monolayer MoS<sub>2</sub> with 5.7 S atoms per nm² each replaced by 2 O (1.40 nm² cell) was studied in RPBE//r²SCAN+rVV10 (remark: a rebuilt layer, which a real surface needn't reach), where its vacuum level offset between the modified and unmodified surfaces (modified minus unmodified), referenced to the bulk-like region of the slab equals 1.68 eV.
Within r²SCAN+rVV10, fluorinated wurtzite ZnO(0001) (5.6 bridging F/nm²) after substitution of 3.7 O/nm² by 2 F each (1.08 nm² cell) (remark: the polar slab has an unscreened field) is found to have a vacuum level offset between the modified and unmodified surfaces (modified minus unmodified), referenced to the bulk-like region of the slab of 0.65 eV.